Rh2Ni [#12], with the lattice vectors of Co2Ni by DFT (r2SCAN) -> average nearest-neighbor distance ⟨d_NN⟩ 2.429 Å, average distance from the Rh site to its 12 nearest neighbors 2.473 Å
hexagonal zirconium monoxide [#189], under biaxial strain of +1.5% in the (0001) plane, other dimensions fixed by DFT (r2SCAN) -> average nearest-neighbor distance ⟨d_NN⟩ 2.204 Å, shortest bond length from O to its first coordination sphere 2.165 Å, distance from oxygen to the furthest atom in its first coordination sphere 2.284 Å
CH4N2Se [Pmc21], +3.6% shear strain between [100] and [001] by HSE06+D3 -> average nearest-neighbor distance ⟨d_NN⟩ 1.160 Å, shortest bond length from H to its first coordination sphere 1.012 Å, distance from hydrogen to the furthest atom in its first coordination sphere 1.018 Å
Mg3Hg2ZnTe6 [Cm], on the lattice of Cd3Hg2ZnTe6 by DFT (r2SCAN) -> average nearest-neighbor distance ⟨d_NN⟩ 2.773 Å, average distance from the Mg site to its 4 nearest neighbors 2.813 Å
Ta3C [#63], with the lattice vectors of V3C by DFT (r2SCAN) -> average nearest-neighbor distance ⟨d_NN⟩ 2.192 Å, Ta-site bond distance averaged over the first neighbor shell 2.519 Å
titanium disulfide (TiS2), nanosheet by DFT (r2SCAN) -> average nearest-neighbor distance ⟨d_NN⟩ 2.424 Å, thickness between the outermost atoms 2.805 Å, a-axis length 3.425 Å, average distance from the Ti site to its 6 nearest neighbors 2.424 Å
YAu4Ga [#65], with the lattice vectors of YCu4Ga by DFT (PBEsol) -> average nearest-neighbor distance ⟨d_NN⟩ 2.526 Å, Au-site bond distance averaged over the first neighbor shell 2.512 Å
Ru6Al5Sn [#65], with the lattice vectors of Ru6Al5Ge by DFT (r2SCAN) -> average nearest-neighbor distance ⟨d_NN⟩ 2.551 Å, average distance from the Sn site to its 8 nearest neighbors 2.617 Å